compound; theory; remark; Eth (thermochemical, 0 K) [eV]
gas-phase dissociative electron attachment e⁻ + CuMe2 → CuMe⁻ + CH3; r2SCAN-D4//ωB97X-D3(BJ); "not checked against measurements; the double hybrid and the other functionals disagree"; 0.89